Computed values

r2SCAN meta-GGA predicts that monoclinic Ge3SiTi2 [C2, monoclinic] has a density of states within about 0.2 eV of the Fermi level of 0.332 states/eV per atom.